Computed values

gas-phase conversion of Nb(CH<sub>3</sub>)<sub>3</sub>Cl<sub>2</sub> to Nb(CH<sub>3</sub>)<sub>2</sub>Cl<sub>2</sub>I via protonolysis by HI with release of CH<sub>4</sub> / ωB97X-D3(BJ) / length of the reacting Nb–C bond in the first reactant: 2.13 Å / Mayer bond index for the Nb-C bond that reacts in the first reactant: 1.13 / q(Nb) (Hirshfeld, reactant 1): 0.79 e / H–I interatomic distance for the bond undergoing reaction in the second reactant: 1.61 Å / second-reactant Mayer bond order for the H–I bond that undergoes reaction: 0.99